Calculated properties

Sr₂LaTaP₄ in C2/m by DFT (PBE) -> formation energy -1.0 eV per atom
Cs2AgAuCl6 in Fm-3m by LAK (remark: doubtful: it includes the strain energy of another functional's geometry) -> formation energy -1.4 eV per atom
MgSnGe2As4 in Cm by DFT (r2SCAN) -> formation energy 0.1 eV per atom
KAu2BN2 in I4/mmm by PET-OMAD-S (machine-learned potential) -> formation energy 0.3 eV per atom
Mg4SnS3Te2 in I4mm by SevenNet-l3i5 (machine-learned potential) -> formation energy -0.9 eV per atom
PdCuIn in P3m1 by DFT (r2SCAN) (remark: doubtful: it includes the strain energy of another functional's geometry) -> formation energy -0.3 eV per atom
NbCo₂Al in P4/mmm by DFT (PBE) -> formation energy -0.4 eV per atom
Sb₂BiClI₂ in Pmc2₁ by r²SCAN+D3(BJ)-ATM (remark: doubtful: it includes the strain energy of another functional's geometry) -> formation energy -0.4 eV per atom
Nb₂F in Fmmm by RPBE (remark: doubtful: it includes the strain energy of another functional's geometry) -> formation energy -0.8 eV per atom
ordered Hf₀.₂₅Zr₀.₇₅S₂ in P1 by DFT (r2SCAN) -> formation energy -1.7 eV per atom
Pb₉Si in R3m by DFT (PBE) (remark: doubtful: it includes the strain energy of another functional's geometry) -> formation energy 0.3 eV per atom
MgY4ScOs2 in R-3m by MS2 (remark: doubtful: it includes the strain energy of another functional's geometry) -> formation energy 0.0 eV per atom
WNbS₄ in P-6m2 by vdW-DF-cx (remark: doubtful: it includes the strain energy of another functional's geometry) -> formation energy -1.1 eV per atom
GeBi2Sb2Te7 in P3m1 by rVV10 (remark: doubtful: it includes the strain energy of another functional's geometry) -> formation energy -0.1 eV per atom
ordered Hf₀.₄Zr₀.₆O₂ in I4/mmm by PW91 (remark: doubtful: it includes the strain energy of another functional's geometry) -> formation energy -3.5 eV per atom
Cu₃Si in Fm-3m by PET-OMat-S (machine-learned potential) -> formation energy 0.0 eV per atom [measured: Cu3Si (phase not stated): formation enthalpy = -13.6 kJ/mol]